crystal, symmetry, method, remark, E_form [eV/atom], observed
Hg₅S₂Se₂Te, "I4̄m2, No. 119", GGA-PBEsol, -, -0.16, -
Fe-Co-Ga compound FeCo₆Ga₅, "Cmmm, No. 65", PET-OMat-S (machine-learned potential), -, -0.25, -
Ni-Cu-Al compound Ni₅CuAl₄, "P4/mmm, No. 123", r²SCAN, -, -0.54, -
lanthanum ruthenium boride LaRu₂B₂, "Fddd, No. 70", PET-OMAD-S (machine-learned potential), -, -0.46, -
TiCoSi, P-62m, r²SCAN, -, -0.75, -
cadmium tin selenide CdSn₄Se₅, "I4/m, No. 87", HSE, doubtful: it includes the strain energy of another functional's geometry, -0.43, -
MoS₃Se₃SnW, "Cm, No. 8", rev-vdW-DF2, -, -0.49, -
ScTiNi4AlGa, Imm2, r²SCAN, -, -0.56, -
In₂O₆SiSn, "P31m, No. 157", HSE, -, -1.77, -
RuRh2Co, R-3m, vdW-DF, doubtful: it includes the strain energy of another functional's geometry, 0.14, -
Y3AuZn2Al3, P-62m, MACE-MPA-0 (machine-learned potential), -, -0.59, -
lithium copper chloride Li₃CuCl₄, "R3m, No. 160", r²SCAN, -, -1.69, -
CaYS2, P63/mmc, LDA, doubtful: it includes the strain energy of another functional's geometry, -2.27, -
Ge₄Pd₄SSe₃, "P1, No. 1", PET-OMat-S (machine-learned potential), -, -0.41, -
Ba-Sr-La-In compound BaSr₂LaIn₄, "I4/mmm, No. 139", HSE, -, -0.49, -
titanium platinum silicide TiPtSi₂, "Pmn2₁, No. 31", BEEF-vdW, doubtful: it includes the strain energy of another functional's geometry, -0.52, -
Ni-Pd-Au-Zn compound Ni₃PdAu₂Zn₂, "Fmmm, No. 69", r²SCAN, -, -0.13, -
Cu3BiSe4, Pmn21, SevenNet-l3i5 (machine-learned potential), -, -0.20, -
CsKMgS₄Sn, "I222, No. 23", GAM, -, -0.87, -
Nb2VIr5, Amm2, LDA, doubtful: it includes the strain energy of another functional's geometry, -0.55, -
Rb2HfCl6, R-3, PET-OMat-S (machine-learned potential), -, -2.18, -
barium strontium tin fluoride BaSrSn₂F₁₂, "R3̄m, No. 166", mBEEF, -, -3.32, -
Ga₂Se₄Te, "C2/m, No. 12", HSE06+D3(BJ), -, -0.49, -
La3Pd2Si2N3, I4/mmm, r²SCAN, -, -1.31, -
Pt4Se5STe2, P1, optB88-vdW, doubtful: it includes the strain energy of another functional's geometry, -0.29, -
Al₂AsInSb₂, "Imm2, No. 44", SG4, doubtful: it includes the strain energy of another functional's geometry, -0.10, -
12H polytype of cadmium(II) iodide, "P3̄m1, No. 164", LDA, -, -1.01, "CdI2 (CdI2 type, P-3m1): formation enthalpy -48 kcal/mol (298 K)"
indium gallium aluminum arsenide InGa₃Al₄As₈, "C2, No. 5", r²SCAN, -, -0.52, -
hafnium tungsten nitride HfWN, "P3m1, No. 156", HSE, doubtful: it includes the strain energy of another functional's geometry, -0.65, -
V5InC2, Immm, LDA, doubtful: it includes the strain energy of another functional's geometry, -0.30, -
CuAl2-type CuIn₂, "I4/mcm, No. 140", GGA-PBEsol, -, -0.02, -
barium strontium scandium oxide BaSr₂Sc₂O₆, "I4/mmm, No. 139", HSE, -, -3.16, -